## Na3NiO3 (space group No. 2)
HSE results
maximum absolute local magnetic moment on Ni (atomic-sphere integration): 1.92 Bohr magnetons
maximum absolute local magnetic moment on O (atomic-sphere integration): 0.33 Bohr magnetons

## SrGe2VO7 (space group No. 5)
HSE results
maximum absolute local magnetic moment on V (atomic-sphere integration): 0.80 Bohr magnetons